Formula; Space group; Theory; Bulk modulus K [GPa]
ZrMoN2; Pmm2; SevenNet-0 (machine-learned potential); 312